Calculated properties

Task: estimate the vdW-DF-cx result for a gold-for-niobium substitution (Au_Nb) in 2H-niobium(IV) sulfide (1 in 8).
Answer: density of states N(E) averaged over approximately EF ± 0.4 eV 0.536 states/eV per atom

Q: What does DFT-r2SCAN give for Ru substituting for Ir (site 1 of 3) in La2Ir4InGa3 (space group P-4m2) (12.5% Ru)?
A: The density of states N(E) averaged over approximately EF ± 0.4 eV is 0.473 states/eV per atom.